Calculated properties

Formula, System, Theory, Remark, Instantaneous penetration depth of the projectile at 13.9 fs [Å], Instantaneous penetration depth of the projectile at 16.6 fs [Å], Instantaneous penetration depth of the projectile at 24.4 fs [Å], Instantaneous penetration depth of the projectile at 32 fs [Å], Instantaneous penetration depth of the projectile at 39.5 fs [Å], Instantaneous penetration depth of the projectile at 46.9 fs [Å]
bare W(100), "one impact of a neutral 15 eV He atom, incident along the normal, on a line that passes 0.70 Å from W at the top and 1.64 Å from W 1.5 Å below the top, slab at 0 K, depths below the host's highest atom, negative above it", r²SCAN molecular dynamics, "one trajectory, not a mean", -0.79, -0.86, -1.32, -2.03, -2.82, -3.64